PBEsol predicts that inverse perovskite Lu$_{3}$InN has a density of 11.02 g/cm^3 and an electronic density of states at the Fermi level N(E$_{F}$) of 0.36 per eV per atom. PBE gives CaPdSn$_{2}$ (Cmcm, No. 63) a density of 6.70 g/cm^3, a decomposition energy ΔE$_{d}$ (compound minus competing phases) of -44 meV/atom, a crystal binding energy relative to isolated atoms of 3.65 eV per atom and an electronic density of states at the Fermi level N(E$_{F}$) of 0.36 per eV per atom. In the lab, YScS3 (orthorhombic, Pna21) shows a density of 3.63 g/cm³ (single crystal, X-ray density). r²SCAN+rVV10 predicts that YScS3 (Pnma) has a density of 3.60 g/cm^3, a decomposition energy ΔE$_{d}$ (compound minus competing phases) of 74 meV/atom and a crystal binding energy relative to isolated atoms of 5.81 eV per atom. PBE predicts that RbCuS (P6$_{3}$/mmc, No. 194) has a density of 4.17 g/cm^3 and a crystal binding energy relative to isolated atoms of 3.12 eV per atom. r2SCAN gives ScCuGe (R3m, No. 160) (no spin) a density of 6.04 g/cm^3, a crystal binding energy relative to isolated atoms of 4.58 eV per atom and an electronic density of states at the Fermi level N(E$_{F}$) of 0.20 per eV per atom. Experiment gives Mg3(BO3)F3 (P63/m) a density of 2.96 g/cm³ (nocerine). PBE predicts that Mg3(BO3)F3 (P63/m) has a density of 2.91 g/cm^3, a decomposition energy ΔE$_{d}$ (compound minus competing phases) of -21 meV/atom and a crystal binding energy relative to isolated atoms of 5.43 eV per atom. In experiments on CoAs (orthorhombic, Pnma), the density is 8.22 g/cm³ (298 K). r2SCAN gives CoAs (P6$_{3}$/mmc, No. 194) a density of 8.27 g/cm^3, a decomposition energy ΔE$_{d}$ (compound minus competing phases) of 45 meV/atom, a crystal binding energy relative to isolated atoms of 3.96 eV per atom and an electronic density of states at the Fermi level N(E$_{F}$) of 0.57 per eV per atom. r2SCAN predicts that KYbPd$_{2}$H$_{6}$ (Fm-3m, No. 225) has a density of 6.93 g/cm^3, a crystal binding energy relative to isolated atoms of 2.93 eV per atom and an electronic density of states at the Fermi level N(E$_{F}$) of 0.361 per eV per atom. r2SCAN predicts that Ra3CeNiO6 (R-3c) has a density of 8.48 g/cm^3, a decomposition energy ΔE$_{d}$ (compound minus competing phases) of 32 meV/atom and a crystal binding energy relative to isolated atoms of 5.41 eV per atom. Experiment gives BaI2 (C23, Pnma) a density of 5.15 g/cm³. Experiment gives BaI2 (Pnma) a cohesive energy of 244.8 kcal/mol (298 K). r2SCAN predicts that BaI$_{2}$ (Fd-3m, No. 227) has a density of 3.48 g/cm^3 and a crystal binding energy relative to isolated atoms of 3.53 eV per atom. r2SCAN predicts that YGaO3 (P63/mmc) has a density of 5.55 g/cm^3, a decomposition energy ΔE$_{d}$ (compound minus competing phases) of 56 meV/atom and a crystal binding energy relative to isolated atoms of 6.07 eV per atom. PBE predicts that Ti$_{3}$MoC$_{2}$Se$_{2}$ (P6$_{3}$mc, No. 186) (no spin) has a density of 6.45 g/cm^3, a crystal binding energy relative to isolated atoms of 6.19 eV per atom and an electronic density of states at the Fermi level N(E$_{F}$) of 0.58 per eV per atom. r²SCAN+U+rVV10 predicts that KMnMoCl6 (Pmc21) has a density of 2.69 g/cm^3 and a decomposition energy ΔE$_{d}$ (compound minus competing phases) of 79 meV/atom. PBE gives rhombohedral La$_{2}$NiMnO$_{6}$ a density of 6.87 g/cm^3, a decomposition energy ΔE$_{d}$ (compound minus competing phases) of -28 meV/atom and a crystal binding energy relative to isolated atoms of 6.03 eV per atom. r²SCAN+rVV10 predicts that TiTcI$_{2}$Cl$_{6}$ (Cmmm, No. 65) has a density of 3.60 g/cm^3, a decomposition energy ΔE$_{d}$ (compound minus competing phases) of 101 meV/atom and a crystal binding energy relative to isolated atoms of 3.40 eV per atom. r2SCAN predicts that Li$_{7}$Y$_{3}$Ag$_{2}$P$_{6}$ (P31m, No. 157) has a density of 3.99 g/cm^3, a decomposition energy ΔE$_{d}$ (compound minus competing phases) of 17 meV/atom and a crystal binding energy relative to isolated atoms of 3.78 eV per atom. r²SCAN+rVV10 gives K$_{3}$BN$_{2}$ (I4/mmm, No. 139) a density of 2.24 g/cm^3, a decomposition energy ΔE$_{d}$ (compound minus competing phases) of 54 meV/atom and a crystal binding energy relative to isolated atoms of 3.66 eV per atom. PBE predicts that beta-ZrNBr has a density of 4.85 g/cm^3, a decomposition energy ΔE$_{d}$ (compound minus competing phases) of -162 meV/atom and a crystal binding energy relative to isolated atoms of 5.94 eV per atom. In the lab, FeTiO3 (rhombohedral, R-3) shows a density of 4.72 g/cm³ (298 K). r²SCAN+U gives FeTiO$_{3}$ (Cmcm, No. 63) a density of 5.10 g/cm^3 and a decomposition energy ΔE$_{d}$ (compound minus competing phases) of 116 meV/atom. r²SCAN+rVV10 gives Tl$_{3}$BeF$_{5}$ (Fm-3m, No. 225) a density of 7.27 g/cm^3, a decomposition energy ΔE$_{d}$ (compound minus competing phases) of 40 meV/atom and a crystal binding energy relative to isolated atoms of 4.15 eV per atom. r²SCAN+rVV10 predicts that Sc$_{2}$CF$_{2}$ (P-3m1, No. 164) has a density of 3.82 g/cm^3, a decomposition energy ΔE$_{d}$ (compound minus competing phases) of -72 meV/atom and a crystal binding energy relative to isolated atoms of 6.31 eV per atom. PBE gives LiNb$_{2}$O$_{4}$ (Pnnm, No. 58) a density of 5.30 g/cm^3, a crystal binding energy relative to isolated atoms of 6.40 eV per atom and an electronic density of states at the Fermi level N(E$_{F}$) of 0.51 per eV per atom. r²SCAN+U gives KLaBiFeO$_{6}$ (C2/c, No. 15) a density of 6.72 g/cm^3 and a decomposition energy ΔE$_{d}$ (compound minus competing phases) of 39 meV/atom. r2SCAN gives NdRe2Si2B (P4/mmm) a density of 10.21 g/cm^3, a decomposition energy ΔE$_{d}$ (compound minus competing phases) of 34 meV/atom and an electronic density of states at the Fermi level N(E$_{F}$) of 0.47 per eV per atom.